Calculated properties

[transition-state theory on r2SCAN+rVV10] a-SiCN:H with 39 at.% H (modeled as Si36N22C28H54), reaction Si-N + HCl → Si-Cl + H-N of one molecule with one Si-N bond, at one 1.77 Å bond picked for a low transition state, with the attacked Si bonded to 1 H, 1 N and 2 C, and the leaving N to 1 H and 2 Si at angles of 114° and 121° to the bond (remark: not checked against measurements; the glass is a bond-switching model; the highest of 2 saddles; a higher saddle may lie on the way; no tunnelling or back reaction): log10 of the prefactor in s⁻¹ (including the zero-point term, 25 °C) = 11.4, log10 of the rate constant in s⁻¹ (once the molecule is beside the bond, 400 °C) = 9.5, log10 of the rate per bond in s⁻¹ (in equilibrium with the gas at 1 bar, 400 °C) = 5.7, log10 of the prefactor in s⁻¹ (including the zero-point term, 400 °C) = 11.3, log10 of the rate constant in s⁻¹ (once the molecule is beside the bond, 900 °C) = 10.2, log10 of the rate per bond in s⁻¹ (in equilibrium with the gas at 1 bar, 900 °C) = 5.4
[transition-state theory on r2SCAN+rVV10] amorphous Hf2Si2O5N2, reaction Hf-N + H2O → Hf-OH + H-N of one molecule with one Hf-N bond, at one 2.08 Å bond picked as typical, with the attacked Hf bonded to 5 O and 2 N, and the leaving N to 1 Si and 2 Hf at angles of 106° and 122° to the bond (remark: not checked against measurements; a learned potential made the glass; other bonds change too; includes the molecule's move from another atom, where it may react more easily; the attacked bond doesn't fully break; no tunnelling or back reaction): log10 of the prefactor in s⁻¹ (including the zero-point term, 25 °C) = 14.1, log10 of the prefactor in s⁻¹ (including the zero-point term, 400 °C) = 13.5, log10 of the prefactor in s⁻¹ (including the zero-point term, 900 °C) = 13.4
[transition-state theory on r2SCAN+rVV10] porous low-k organosilicate glass (SiCOH) with two methyl groups per three Si atoms (simulated as Si27C18O45H54), reaction Si-CH3 + NH3 → Si-NH2 + CH4 of one molecule with one Si-CH3 bond, at one 1.84 Å bond picked for a low transition state and for a low product, with the attacked Si bonded to 3 O and 1 C, and the leaving C to 3 H and 1 Si at angles of 111°, 111° and 111° to the bond (remark: not checked against measurements; the glass is a bond-switching model; no tunnelling or back reaction): log10 of the prefactor in s⁻¹ (including the zero-point term, 900 °C) = 11.0
[transition-state theory on r2SCAN+rVV10] hydrogenated amorphous silicon (a-Si:H) containing 10% hydrogen (H12Si108 supercell), reaction Si-Si + H2O → Si-OH + H-Si of one molecule with one Si-Si bond, one typical bond, r = 2.34 Å, CN = 4 for the attacked Si and 4 for the leaving Si, all neighbors Si, leaving-atom angles to the bond 106°/106°/109° (remark: not checked against measurements; a learned potential made the glass; other bonds change too; the highest of 2 saddles; a higher saddle may lie on the way; no tunnelling or back reaction): log10 of the prefactor in s⁻¹ (including the zero-point term, 25 °C) = 15.2, log10 of the rate constant in s⁻¹ (once the molecule is beside the bond, 400 °C) = 7.1, log10 of the prefactor in s⁻¹ (including the zero-point term, 400 °C) = 13.8, log10 of the rate constant in s⁻¹ (once the molecule is beside the bond, 900 °C) = 9.5, log10 of the prefactor in s⁻¹ (including the zero-point term, 900 °C) = 13.4
[transition-state theory on r2SCAN+rVV10] organosilicate glass (SiCOH) with one methyl group to three Si (modelled as Si30C10O55H30), reaction Si-CH3 + HF → Si-F + CH4 of one molecule with one Si-CH3 bond, at one 1.83 Å bond picked for a low transition state, with the attacked Si bonded to 3 O and 1 C, and the leaving C to 3 H and 1 Si at angles of 109°, 111° and 113° to the bond (remark: not checked against measurements; the glass is a bond-switching model; no tunnelling or back reaction): log10 of the prefactor in s⁻¹ (including the zero-point term, 25 °C) = 13.8, log10 of the rate constant in s⁻¹ (once the molecule is beside the bond, 400 °C) = 1.0, log10 of the rate per bond in s⁻¹ (in equilibrium with the gas at 1 bar, 400 °C) = -3.9, log10 of the prefactor in s⁻¹ (including the zero-point term, 400 °C) = 12.8, log10 of the rate constant in s⁻¹ (once the molecule is beside the bond, 900 °C) = 5.7, log10 of the rate per bond in s⁻¹ (in equilibrium with the gas at 1 bar, 900 °C) = 0.1
[transition-state theory on r2SCAN+rVV10] non-crystalline SiO2, reaction Si-O + HF → Si-F + H-O of one molecule with one Si-O bond, one typical bond, r = 1.62 Å, θ(Si–O–Si) = 128°, nearest neighbors of attacked Si: 4 O, of leaving O: 2 Si (remark: not checked against measurements; a learned potential made the glass; no tunnelling or back reaction): log10 of the prefactor in s⁻¹ (including the zero-point term, 900 °C) = 12.2
[transition-state theory on r2SCAN+rVV10] Si32C16O48H32 supercell representing OSG (SiCOH) with one CH2 bridge per three oxygen bridges, reaction Si-C + H2 → Si-H + H-C of one molecule with one Si-C bond, single typical site: bond length 1.87 Å, Si under attack with 1 O and 3 C neighbors, departing C with 2 H and 2 Si neighbors and angles to the bond of 109°, 110° and 116° (remark: not checked against measurements; the glass is a bond-switching model; other bonds change too; no tunnelling or back reaction): log10 of the prefactor in s⁻¹ (including the zero-point term, 900 °C) = 10.0
[transition-state theory on r2SCAN+rVV10] amorphous Si40O40N18C10H14 cell representing SiOCN with 11 at.% H, reaction Si-O + H2O → Si-OH + H-O of one molecule with one Si-O bond, attack on Si bonded to 3 O and 1 N, cleaving one typical 1.62 Å bond to O that bridges 2 Si at 120° (remark: not checked against measurements; the glass is a bond-switching model; the attacked bond doesn't fully break; no tunnelling or back reaction): log10 of the prefactor in s⁻¹ (including the zero-point term, 25 °C) = 13.0, log10 of the rate constant in s⁻¹ (once the molecule is beside the bond, 400 °C) = -4.8, log10 of the rate per bond in s⁻¹ (in equilibrium with the gas at 1 bar, 400 °C) = -7.5, log10 of the prefactor in s⁻¹ (including the zero-point term, 400 °C) = 12.1, log10 of the rate constant in s⁻¹ (once the molecule is beside the bond, 900 °C) = 2.1, log10 of the rate per bond in s⁻¹ (in equilibrium with the gas at 1 bar, 900 °C) = -2.2